DFT results

Within r2SCAN+rVV10, a shorted capacitor of polar (Pca21) Hf0.5Zr0.5O2 (001) between Ti-ended TiN(111) electrodes (8 cation planes thick, ordered alloy, rock-salt TiN strained to fit the film, abrupt single-domain model, polarization counted from cubic fluorite, with 1/2 H added for each outermost cation at its top interface, polarized toward the top interface, at the interface that the polarization points away from) (remark: not checked against measurements) is found to have a distance along the interface normal from the film's last cations to the 1st electrode layer of 2.79 angstrom, a vertical buckling in the electrode's terminating layer at the interface of 0.15 angstrom, a net Bader charge on the half of the electrode adjacent to the interface of 6.22 e/nm², an avg. Bader charge, outermost film O of -1.40 e and a signed distance from the film's outermost cation plane to its outermost oxygen atom (outward positive) of 1.69 angstrom. Within DFT (r2SCAN), a Ga atom (bonded to 4 O; 3.98 Å from the defect) at interstitial H (charge -1; as H on metal; nearest metals In at 1.9 Å, In at 2.0 Å, In at 3.0 Å, Zn at 3.5 Å and Zn at 3.6 Å) in amorphous In-Ga-Zn oxide (In:Ga:Zn = 2:1:3) (remark: not checked against measurements; a learned potential made the glass; usually not the lowest form at this charge; includes a lasting rearrangement of the glass; without the cell's charged background, about 0.2 eV higher per unit of positive charge; with the core hole its sign may differ) is found to have an initial-state Ga 1s core-level binding energy shift relative to the Ga average in the defect-free film of 0.04 eV and an initial-state Ga 1s core-level binding energy shift relative to the same atom in the defect-free structure of 0.03 eV. Within HSE06 on r2SCAN geometries, InP (F-43m) with 6.25% of the In atoms replaced by Pb (1.2×10²¹ cm⁻³) (periodic impurity array (q = 0), undoped r2SCAN+rVV10 latt. params., w/o SOC) (remark: not checked against measurements; its carriers are neither clearly free nor bound; the conduction band edge is ill-defined) is found to have a majority-spin energy shift due to doping of the lowest-lying state of the split conduction band bottom of -0.693 eV, a spectral weight of the lowest majority-spin level of the split conduction band minimum of 54 %, an energy change from undoped to doped crystal for the second-lowest majority-spin sublevel of the conduction band minimum of 0.437 eV and a spectral weight of the second-lowest level into which the conduction band edge splits, majority spin of 44 %. Within hybrid DFT (HSE06), a V_Si defect in the near-interface region of SiO2-on-Si0.75Ge0.25(001) with Si0.75Ge0.25 pseudomorphically strained to Si (in the Si0.75Ge0.25, 7.8 Å away from interface 1, site bonded to 1 germanium and 3 silicon atoms) (remark: one site in one model; this method missed its lab check) is found to have an effective correlation energy U_eff at charge state +1 of 0.23 eV, an effective correlation energy U_eff at charge state 0 of 0.61 eV and an effective correlation energy U_eff at charge state -1 of 0.26 eV. Within harmonic transition-state theory on RPBE//rev-vdW-DF2, the reaction SiBr3CH3* → SiBr2CH3* + Br* on Si-terminated hexagonal MoSi2(10-11) (remark: the surface itself rearranges) is found to have a log10 of the reverse rate constant in s⁻¹ at 300 °C, per site at unit coverages of -1.1 and a log10 of the reaction probability per incident gas molecule at 300 °C of -16.5. Within r2SCAN on HSE06 geometries, a Hf–vacancy defect pair (Hf_La–Va_La) in A-type La2O3 (charge +1, spin 1/2, about C1 symmetry, nucleus: La with 7 O at 2.28 to 2.80 Å, 4.0 Å from the atom with the most spin) (remark: a lower, rearranged state exists) is found to have a ∫(ρ↑ − ρ↓) dV over the atom's Voronoi cell of -0.001 electrons. Within r2SCAN ΔSCF on r2SCAN+rVV10 geometries, a surface Al atom (bonded to 3 N, and to Cl of the adsorbate; 1.9 Å below the adsorbate-free surface's top heavy atom) beside reacted SiH2Cl2 (split into ClH2Si (on Al and F) and Cl (on Al)) on F-covered AlN(0001) (3 F per 4 topmost Al) (adsorption density 1.00 nm⁻²) (remark: its lab check passed, but had no case like this; the slab has an unscreened polarization field; other products may be lower) is found to have an Al 2p3/2 XPS shift due to final-state effects, measured from the substrate's own peak of 0.10 eV. One NO molecule in SiO2 glass of ordinary density modelled by the bond-switching method (at one cell's bottleneck, in a ring of 7 Si and 7 O atoms, centred 2.3 Å from the nearest atom of the undisturbed glass, closest contact N to O 2.52 Å) was studied in r2SCAN+rVV10 (remark: not checked against measurements; the glass is a bond-switching model; the search can miss sites where the gas takes an electron or reacts), where its permeation activation energy EP (maximum along the most favorable pathway through the glass, measured from the free gas) equals 0.68 eV, its energy barrier for diffusion along the easiest path through the glass (highest point minus lowest-energy site) equals 1.01 eV and its zero-point energy correction to the permeation barrier equals 0.06 eV. Within r2SCAN+rVV10, a top Al atom (originally bonded to 3 F and 3 O) carrying 2 dmae (the surface has 2 F fewer; dmae = 2-dimethylaminoethoxide) on fluorinated α-Al2O3(0001), with 10.2 F per nm² (in a rebuilt form of the surface, 1.37 nm² cell) (remark: the surface has many rebuilt forms, and lower ones may exist) is found to have an atomic charge of Al from Bader analysis of 2.61 e, a sum of the Bader charges of the ligands of -1.63 e, an outward relaxation of the Al atom of 0.01 angstrom, a d_min(Al–surface) of 1.80 angstrom and a no. of Al-surface bonds left of 4. Within rev-vdW-DF2, SiH3SiH2SiH2 on Si-terminated tetragonal WSi2(112) in the presence of preadsorbed oxygen (12.9 × 10¹⁴ atoms/cm²) (in-plane cell area 1.24 nm²) (remark: the surface itself rearranges; may include a further rebuilding of the surface) is found to have a shortest adsorbate-surface Si-Si bond length of 2.42 angstrom, a shortest H–Si bond length between adsorbate and surface of 1.90 angstrom, a longest Si-H bond length in the adsorbate of 1.57 angstrom and a d_max(Si-Si) within the adsorbate of 2.36 angstrom. Within rev-vdW-DF2, the band of the antisymmetric Si-O stretch of O bonded to Ga and Si (mixed with the Ga-O stretch of O bonded to Ga and Si; one mode per cell) at the reacting site after the step O-H* + O-SiH2(NEt2)* → (O)2SiH2* + HNEt2 (earlier: SiH2(NEt2)2 binds at O-H and loses NEt2 as HNEt2) on amorphous InGaZnO4 surface carrying 6.9 × 10¹⁴ OH/cm² (in-plane cell area of 1.2 nm²) (remark: one small patch, and a learned potential made the glass; the product may have lower forms) is found to have an avg. bond length (stretching bonds) of 1.646 angstrom. Within PBEsol on HSE06 geometries, Tc at the Si position in beta-Si3N4 (charge -2, spin 1/2, about C1 symmetry, nucleus: Si with 4 N at 1.65 to 1.76 Å, 3.03 Å from the atom with the most spin) (remark: the isotropic part lacks core polarization) is found to have a ²⁹Si a_iso of -37.7 MHz and an anisotropic ²⁹Si hyperfine constant b (A∥ = a + 2b) of -1.30 MHz.